First-principles data

Crystal, Case, Method, Remark, Result
"hydroxylated (101) surface of α-cristobalite SiO2, 4.9 OH nm⁻², all single silanols", "reaction O-WCl4* + ZnEt2 → O-WEtCl3* + ZnEtCl (ligand swap with a co-reactant; following O-H* + WCl5 → O-WCl4* + HCl; the grafted W is bonded to one O and one OH of the surface), slab model with a 1.63 nm² lateral cell", rev-vdW-DF2//r2SCAN+rVV10, not checked against measurements, "Ea from the adsorbed state 0.24 eV; ETS − E(separated reactants) -0.40 eV; barrier for the back reaction of the adsorbed products 0.84 eV; Ea,overall incl. desorption (largest energy increase from any state to a later one) 0.69 eV"
"Ge(100)-(2×1):SH,H with one SH and one H per dimer and the SH groups aligned along one side of the row", "reaction S-H* + Si2Cl6 → S-Si(SiCl3)Cl2* + HCl (first ligand exchange; SiCl3 = trichlorosilyl), slab model with a 1.28 nm² lateral cell", HSE06-D3(BJ)//r2SCAN+rVV10, r2SCAN+rVV10 missed its lab check on barriers, "Ea from the adsorbed state 0.86 eV; ETS − E(separated reactants) 0.29 eV; barrier for the back reaction of the adsorbed products 0.37 eV; Ea,overall incl. desorption (largest energy increase from any state to a later one) 0.86 eV"
H/Si(110) at a coverage of one H on every top-layer Si atom, "etch step (*Si)(*SiH)2SiH + H2O(g) + NH3(g) → (*Si)(*SiH)2Si(OH) + H2(g) + NH3(g) (H2O replacing H, with NH3 as the proton's relay), simulation box with 1.25 nm² in-plane area", HSE06-D3(BJ)//r2SCAN+rVV10, r2SCAN+rVV10 missed its lab check on barriers, "Ea (from the adsorbed state) 1.04 eV; energy of the transition state with respect to the infinitely separated reactants 0.47 eV; energy barrier for the reverse reaction, starting from an intermediate 1.22 eV"
β-Si3N4(0001) functionalized with 6.0 NH2 and 6.0 NH per square nanometer, "reaction N-SiH(NMe2)2* + NH3 + NH3 → N-SiH(NH2)(NMe2)* + HNMe2 + NH3 (co-reactant's ligand exchange; following N-H* + SiH(NMe2)3 → N-SiH(NMe2)2* + HNMe2; the grafted Si is bonded to one NH of the surface), simulation box cross-sectional area: 1.50 nm2", rev-vdW-DF2//r2SCAN+rVV10, r2SCAN+rVV10 missed its lab check on barriers, activation energy Ea measured from the adsorbed state 1.48 eV; barrier height measured from the separated reactants 0.83 eV; transition-state energy relative to the adsorbed products 1.23 eV